AlN, Ti replacing Al, charge state -1, 2 unpaired electrons; hybrid DFT (HSE06); on-site IFC of Ti (softest axis): 7.3 eV/Å²; middle eigenvalue of the on-site force-constant matrix of Ti: 18.9 eV/Å²; on-site force constant of Ti along the stiffest direction: 18.9 eV/Å²